First-principles data

An O vacancy (charge +1; the missing O was bonded to 1 Ga and 3 Zn; nearest metals Zn at 1.8 Å, Zn at 1.9 Å, Zn at 2.6 Å, Ga at 3.0 Å and In at 3.4 Å) in amorphous InGaZnO4 was studied in LAK on r2SCAN geometries (remark: not checked against measurements; a learned potential made the glass; this form is never the stable one in HSE06), where its rms EPR linewidth ΔB_rms (whole pattern, In, Ga and H hyperfine structure) equals 7.4 mT, its RMS field spread σ_B of the whole In, Ga and H EPR hyperfine pattern about its center of gravity (largest single-nucleus contribution excluded) equals 5.8 mT and its spin participation ratio (as a fraction of a cell of about 170 atoms) equals 0.047.

Within LAK on r2SCAN geometries, an O vacancy (charge +1; the missing O was bonded to 3 Ga; nearest metals Ga at 1.8 Å, Ga at 1.9 Å, Ga at 2.6 Å, Ga at 3.1 Å and Ga at 3.5 Å) in Ga₂O₃ (amorphous) (remark: not checked against measurements; a learned potential made the glass; this form is never the stable one in HSE06) is found to have an rms EPR linewidth ΔB_rms (whole pattern, In, Ga and H hyperfine structure) of 106.9 mT, an RMS field spread σ_B of the whole In, Ga and H EPR hyperfine pattern about its center of gravity (largest single-nucleus contribution excluded) of 14.4 mT and a spin participation ratio (as a fraction of a cell of about 180 atoms) of 0.035.

An O vacancy (charge +1; the missing O was bonded to 2 Ga and 2 Zn; nearest metals Zn at 1.6 Å, Ga at 1.8 Å, Ga at 2.3 Å, Zn at 2.4 Å and Ga at 3.4 Å) in amorphous indium gallium zinc oxide with an atomic ratio of In:Ga:Zn = 1:3:2 was studied in LAK on r2SCAN geometries (remark: not checked against measurements; a learned potential made the glass; this form is never the stable one in HSE06), where its rms EPR linewidth ΔB_rms (whole pattern, In, Ga and H hyperfine structure) equals 93.4 mT, its RMS field spread σ_B of the whole In, Ga and H EPR hyperfine pattern about its center of gravity (largest single-nucleus contribution excluded) equals 6.0 mT and its spin participation ratio (as a fraction of a cell of about 170 atoms) equals 0.040.

An O vacancy holding one H (charge 0; as H on metal; the missing O was bonded to 2 Ga and 2 Zn; nearest metals Ga at 1.8 Å, Ga at 1.8 Å, Zn at 2.3 Å, Zn at 2.3 Å and Zn at 3.5 Å) in amorphous Ga-Zn oxide (Ga:Zn = 1:1) was studied in LAK on r2SCAN geometries (remark: not checked against measurements; a learned potential made the glass; this form is never the stable one in HSE06), where its rms EPR linewidth ΔB_rms (whole pattern, In, Ga and H hyperfine structure) equals 123.2 mT, its RMS field spread σ_B of the whole In, Ga and H EPR hyperfine pattern about its center of gravity (largest single-nucleus contribution excluded) equals 2.6 mT and its spin participation ratio (as a fraction of a cell of about 160 atoms) equals 0.029.